Calculated properties

We ran r²SCAN on monoclinic Pd₈SbP₂ (100) (space group C2/m) (7.1 Å thick layer) and found that its mean distance to the closest neighbouring atom is 2.369 Å, its film thickness t from the outermost nuclear positions is 6.081 Å and its shortest nearest-neighbor distance is 2.307 Å.
When the (100) surface of TaMo (space group P4/nmm) (8.0 Å film) is calculated with r²SCAN, the mean distance to the closest neighbouring atom is 2.640 Å, the film thickness t from the outermost nuclear positions is 6.316 Å and the shortest nearest-neighbor distance is 2.529 Å.